[ωB97M-V//ωB97X-D3(BJ)] gas-phase CH3OH activation by Rh(acac) leading to the oxidative addition product RhH(CH3O)(acac), acac: acetylacetonate (remark: this method missed its lab check on transition metals' reaction enthalpies; a ground state's spin is unsure): reaction enthalpy at 298 K = -89.6 kJ/mol, Gibbs energy of reaction at 100 °C and 1 bar = -18.5 kJ/mol, Gibbs energy of reaction at 200 °C and 1 bar = 0.6 kJ/mol, Gibbs energy of reaction at 300 °C and 1 bar = 19.4 kJ/mol, Gibbs energy of reaction at 400 °C and 1 bar = 38.1 kJ/mol
[CCSD(T)//ωB97X-D3(BJ)] RhCl(PF3)2 + AlH(CH3)2 → RhH(PF3)2 + Al(CH3)2Cl (gas-phase ligand exchange) (remark: not checked against measurements): reaction enthalpy at 298 K = -72.5 kJ/mol
[ωB97M-V//PBE0-D3(BJ)] gas-phase reaction Ti(OEt)4 + NH3 → Ti(NH2)(OEt)3 + EtOH (remark: not checked against measurements): reaction enthalpy at 298 K = 67.5 kJ/mol, Gibbs energy of reaction at 298 K and 1 bar = 60 kJ/mol, Gibbs energy of reaction at 500 K and 1 bar = 51 kJ/mol, Gibbs energy of reaction at 700 K and 1 bar = 41 kJ/mol
[r2SCAN-D4//ωB97X-D3(BJ)] gas-phase reaction HF + Si(O)(OSiH3)2 → SiF(OH)(OSiH3)2, second reactant: a molecular model of a silanone, which is an Si=O; surface modeled: silica (remark: not checked against measurements): reaction enthalpy at 298 K = -340.1 kJ/mol